Calculated properties

Task: estimate the HSE06 ΔSCF on r2SCAN+rVV10 geometries result for a C atom (in C8H24N4Ta; bonded to 3 H and N; one of 8 alike) of the adsorbed product of the step Ta(NMe2)5 → Ta(NMe2)4* + NMe2* on bare monoclinic HfO2(-111) (coverage 0.76 per nm²) (remark: its lab check passed, but had no case like this; the product may have lower forms).
Answer: C 1s BE (vs. E_vac of the adsorbate-free surface, one-point calibration to experiment) 290.96 eV

Q: What does r²SCAN give for GaSb (space group F-43m) (in compression along [110], other stresses relaxed)?
A: The Ga-Sb bond length (most elongated or least shortened bond) under a compressive strain of 0% is 2.657 Å, the Ga-Sb bond length (most elongated or least shortened bond) under a compressive strain of 0.8% is 2.656 Å, the Ga-Sb bond length (most elongated or least shortened bond) under a compressive strain of 2% is 2.655 Å, the Ga-Sb bond length (most elongated or least shortened bond) under a compressive strain of 4% is 2.652 Å, the Ga-Sb bond length (most elongated or least shortened bond) under a compressive strain of 6% is 2.649 Å and the Ga-Sb bond length (most elongated or least shortened bond) under a compressive strain of 8% is 2.646 Å.